First-principles data

bare monoclinic WO3(001), ordered monolayer of the thiol C12H26S (R-SH → RS* + H*, R = dodecyl, H* on a surface anion), 3.69 molecules per nm², 2 per cell by optB88-vdW on rev-vdW-DF2 geometries (remark: not checked against measurements; protons moved, so the layer isn't quite the equation's product) → grafting energy per molecule from the vapour onto the ungrafted surface (favourable when negative) -2.33 eV